Calculated properties

crystal & space group & system & theory & a* − b* \\
\hline
tetragonal Ti$_3$BiTe & P4/nmm, #129 & wavelength: 633, thickness: 10 & r2SCAN & -2.4 \\
orthorhombic Zr$_3$NbC$_4$ & Cmmm, #65 & - & r2SCAN & -0.3 \\
cubic Pr$_3$GeN & Pm$\bar{3}$m, #221 & - & r2SCAN & 1.1 \\
orthorhombic La$_2$Te & Pnma, #62 & wavelength: 633, thickness: 10 & r²SCAN+rVV10 & -32.3 \\
rhombohedral Y$_2$In$_2$Te & R$\bar{3}$m, #166 & - & r2SCAN & -12.4 \\
Lu3PtAl3Ge2 & P-62m & - & r²SCAN+rVV10 & 1.1 \\
hexagonal Mg$_2$Cu$_3$Ge & P6$_3$/mmc, #194 & - & r2SCAN & -5.8 \\
rhombohedral NiCu$_7$ & R$\bar{3}$m, #166 & - & r2SCAN & -6.4 \\